- orthorhombic Ba₂La₃NdCu₂O₁₀ (Amm2): r2SCAN+rVV10 phonon mean free path at 50% cumulative lattice thermal conductivity at room temperature (BTE, r2SCAN) 20.2 nm, four-phonon contribution to the total scattering rate of heat-carrying phonons at room temperature (BTE, r2SCAN) 7.9 %
- Cu$_{2}$BeGeSe$_{4}$ (I$\bar{4}$2m): DFT (r2SCAN) phonon mean free path at 50% cumulative lattice thermal conductivity at room temperature (BTE, r2SCAN) 153.4 nm, four-phonon contribution to the total scattering rate of heat-carrying phonons at room temperature (BTE, r2SCAN) 12.8 %